1. MgCdSi [Pm]: PET-MAD, harmonic, on a structure that the potential relaxed and DFT didn't minimum optical mode frequency at Γ from a machine-learning force field (MLFF, imaginary modes negative) -14 cm^-1, ML-potential frequency of the top Gamma-point phonon excluding the LO shift 497 cm^-1, lowest phonon frequency at cell-doubling wavevectors from a machine-learning potential (negative if imaginary) -14 cm^-1, frequency of the most unstable phonon mode with a machine-learned interatomic potential (negative, or 0 if all modes are stable) -14 cm^-1, phonon ω_max (MLIP) 497 cm^-1
2. VZnC [P4/nmm]: PET-MAD, harmonic, on a structure that the potential relaxed and DFT didn't minimum optical mode frequency at Γ from a machine-learning force field (MLFF, imaginary modes negative) -4 cm^-1, ML-potential frequency of the top Gamma-point phonon excluding the LO shift 648 cm^-1, lowest phonon frequency at cell-doubling wavevectors from a machine-learning potential (negative if imaginary) -34 cm^-1, frequency of the most unstable phonon mode with a machine-learned interatomic potential (negative, or 0 if all modes are stable) -35 cm^-1, phonon ω_max (MLIP) 756 cm^-1
3. Bi3NbO5 [P-1]: PET-MAD, harmonic, on a structure that the potential relaxed and DFT didn't minimum optical mode frequency at Γ from a machine-learning force field (MLFF, imaginary modes negative) 10 cm^-1, ML-potential frequency of the top Gamma-point phonon excluding the LO shift 838 cm^-1, lowest phonon frequency at cell-doubling wavevectors from a machine-learning potential (negative if imaginary) -12 cm^-1, frequency of the most unstable phonon mode with a machine-learned interatomic potential (negative, or 0 if all modes are stable) -12 cm^-1, phonon ω_max (MLIP) 845 cm^-1
4. Sr2La2O5 [P21/m]: PET-MAD, harmonic, on a structure that the potential relaxed and DFT didn't minimum optical mode frequency at Γ from a machine-learning force field (MLFF, imaginary modes negative) 13 cm^-1, ML-potential frequency of the top Gamma-point phonon excluding the LO shift 544 cm^-1, lowest phonon frequency at cell-doubling wavevectors from a machine-learning potential (negative if imaginary) 7 cm^-1, phonon ω_max (MLIP) 545 cm^-1
5. SrLa2ZnO5 [P4/ncc]: a learned potential, harmonic, on a structure that the potential relaxed and DFT didn't minimum optical mode frequency at Γ from a machine-learning force field (MLFF, imaginary modes negative) 49 cm^-1, ML-potential frequency of the top Gamma-point phonon excluding the LO shift 677 cm^-1, lowest phonon frequency at cell-doubling wavevectors from a machine-learning potential (negative if imaginary) 36 cm^-1, frequency of the most unstable phonon mode with a machine-learned interatomic potential (negative, or 0 if all modes are stable) 0 cm^-1, phonon ω_max (MLIP) 677 cm^-1, average phonon frequency from a machine-learning interatomic potential 262 cm^-1
6. Ni3RuSb3 [P21]: PET-MAD, harmonic, on a structure that the potential relaxed and DFT didn't minimum optical mode frequency at Γ from a machine-learning force field (MLFF, imaginary modes negative) 46 cm^-1, ML-potential frequency of the top Gamma-point phonon excluding the LO shift 270 cm^-1, lowest phonon frequency at cell-doubling wavevectors from a machine-learning potential (negative if imaginary) 43 cm^-1, frequency of the most unstable phonon mode with a machine-learned interatomic potential (negative, or 0 if all modes are stable) 0 cm^-1, phonon ω_max (MLIP) 270 cm^-1, average phonon frequency from a machine-learning interatomic potential 147 cm^-1
7. TlPd2TiO5 [Pmmm]: PET-MAD, harmonic, on a structure that the potential relaxed and DFT didn't minimum optical mode frequency at Γ from a machine-learning force field (MLFF, imaginary modes negative) 26 cm^-1, ML-potential frequency of the top Gamma-point phonon excluding the LO shift 737 cm^-1, lowest phonon frequency at cell-doubling wavevectors from a machine-learning potential (negative if imaginary) 21 cm^-1, frequency of the most unstable phonon mode with a machine-learned interatomic potential (negative, or 0 if all modes are stable) 0 cm^-1, phonon ω_max (MLIP) 748 cm^-1, average phonon frequency from a machine-learning interatomic potential 320 cm^-1
8. SrMgIn2O5 [Cmcm]: PET-MAD, harmonic, on a structure that the potential relaxed and DFT didn't minimum optical mode frequency at Γ from a machine-learning force field (MLFF, imaginary modes negative) 59 cm^-1, ML-potential frequency of the top Gamma-point phonon excluding the LO shift 651 cm^-1, lowest phonon frequency at cell-doubling wavevectors from a machine-learning potential (negative if imaginary) 37 cm^-1, frequency of the most unstable phonon mode with a machine-learned interatomic potential (negative, or 0 if all modes are stable) 0 cm^-1, phonon ω_max (MLIP) 653 cm^-1, average phonon frequency from a machine-learning interatomic potential 307 cm^-1